DFT results

formula; symmetry; functional; remark; result
Sr₃Fe₂RuO₉; P4/mmm, tetragonal; r²SCAN; -; "largest atomic moment 3.30 μB; magnetisation 0.72 T; size of the spin polarisation at Fermi level 22 %; lead of parallel spins over the best other order 11 meV per magnetic atom"
Na₂WBr₆; R3̄, rhombohedral; r²SCAN+rVV10; -; "largest atomic moment 1.33 μB; magnetisation 0.09 T; lead of parallel spins over the best other order 2 meV per magnetic atom"
Heusler UPd₂Pb; -; PBE; -; "largest atomic moment 2.08 μB; magnetisation 0.00 T; size of the spin polarisation at Fermi level 0.0 %; lead of parallel spins over the best other order -63 meV per magnetic atom"
Mn4FeIr; P-1; r²SCAN; the magnetic order is undecided; "largest atomic moment 3.61 μB; magnetisation 0.00 T; size of the spin polarisation at Fermi level 0.0 %; lead of parallel spins over the best other order -220.5 meV per magnetic atom"
GaAl₂CrO₆; R3, rhombohedral; r²SCAN+U; -; "largest atomic moment 2.42 μB; magnetisation 0.00 T; lead of parallel spins over the best other order -78 meV per magnetic atom"
CaVHO2; C2/c; r²SCAN; -; "largest atomic moment 1.21 μB; magnetisation 0.00 T; lead of parallel spins over the best other order -136 meV per magnetic atom"
Cs₄NiAg₂O₂; I4/mmm, tetragonal; PBE; -; "largest atomic moment 1.18 μB; magnetisation 0.00 T; lead of parallel spins over the best other order -2 meV per magnetic atom"
Cs2NaTcCl6; Fm-3m; r²SCAN; -; largest atomic moment 1.43 μB